Computed values

| Compound | Case | Method | Remark | Result |
|---|---|---|---|---|
| OH-covered a-SiO2 with 4.1 OH nm⁻² | reaction O-H* + SiH2I2 → O-SiH2I* + HI (first ligand exchange), 1.45 nm² cell | transition-state theory on r2SCAN+rVV10 | this method missed its lab check on barriers; one patch of a glass that a learned potential made | decadic logarithm of the rate per available site in 1/s, from the gas phase over the barrier, at 1 Torr and 100 °C -3.3; decadic logarithm of the rate per available site in 1/s, from the gas phase over the barrier, at 1 Torr and 200 °C -2.7; decadic logarithm of the rate per available site in 1/s, from the gas phase over the barrier, at 1 Torr and 300 °C -2.3; decadic logarithm of the rate per available site in 1/s, from the gas phase over the barrier, at 1 Torr and 400 °C -1.9; lg(k/s⁻¹), adsorbed state → TS, at 100 °C 0.2; lg(k/s⁻¹), adsorbed state → TS, at 200 °C 2.6 |
| silicon (100)-(2×1) whose dimers each hold one OH and one hydrogen, with all OH on the same side of the row | etch step (*Si)2(*SiH)Si(OH) + H2O(g) → (*Si)2Si(OH)2 + *SiH2 (H2O breaking the Si-Si dimer bond), 1.18 nm² cell | transition-state theory on r2SCAN+rVV10 | this method missed its lab check on barriers | log10 of the rate in s⁻¹ at which a free site reacts over the barrier with the gas at 1 Torr, 25 °C -12.3; log10 of the rate in s⁻¹ at which a free site reacts over the barrier with the gas at 1 Torr, 250 °C -6.4; log10 of the rate in s⁻¹ at which a free site reacts over the barrier with the gas at 1 Torr, 600 °C -3.1; log10 of the rate coefficient in s⁻¹ for crossing the activation barrier from the adsorbed state, 25 °C -11.7; log10 of the rate coefficient in s⁻¹ for crossing the activation barrier from the adsorbed state, 250 °C -1.6; log10 of the rate coefficient in s⁻¹ for crossing the activation barrier from the adsorbed state, 600 °C 3.8 |